DFT results

Q: What does rev-vdW-DF2 give for COOH adsorbate on Ru(0001) with a preadsorbed chd density of 1.3 nm⁻² (1.59 nm² cell, chd: 1,3-cyclohexadiene) (remark: the search may have missed a lower arrangement of the layer)?
A: The d_min(O–Ru), adsorbate O to surface Ru is 2.17 Å, the d_min(C–Ru), adsorbate C to surface Ru is 2.03 Å, the length of the longest O-C bond within the adsorbed species is 1.35 Å and the oxygen–hydrogen bond length in the adsorbate is 0.98 Å.